Simulation summary

formula, symmetry, system, method, result
LaCuO3, Pbcm, "(010) surface, 6.3 Å film", r2SCAN, electron affinity 4.0 eV
CsKMgSnS4, "I222, No. 23", -, PBE0-1/3, theoretical band gap 4.9 eV